HSE run on (101) PdCo₂Ge₂ surface (space group P4/mbm), film 8.8 angstroms in thickness (remark: doubtful) finished: work function φ = 4.46 eV
HSE run on PdAuCuSn₂, film, in (112̄0) orientation,, with a thickness of about 9 Å, orientation given in the ordered crystal's own axes finished: near-Fermi-level density of states (DOS, window half-width ≈ 0.2 eV) = 0.297 states/eV per atom
HISS run on (110) Rb₂KCoH₆ surface (space group Fm3̄m), film 5.9 angstroms in thickness finished: calculated bandgap = 3.64 eV
GGA-PBEsol run on wolframite-type GaTaO₄, point defect Ca_Ga, on 1 of 4 sublattice sites finished: energy of substitution = -0.30 eV
GGA-PBEsol run on YAu4Sn (space group P4/mmm) finished: compression modulus = 112 GPa
HSE run on (112̄0) HgGaSbTe surface (space group R3m), film 11.1 angstroms in thickness finished: EA = 3.92 eV
r²SCAN run on Fe3CoNi12 (space group P4/mmm) finished: unit-cell parameter a = 3.500 Å, unit-cell edge length c = 14.10 Å
OFR2 run on PbCd3Se3Te (space group Pmm2), neutral Se vacancy (next to 3 Cd and 1 Pb), 32-atom cell, from the pure elements (remark: doubtful: it includes the strain energy of another functional's geometry) finished: defect formation enthalpy ΔHf = 2.72 eV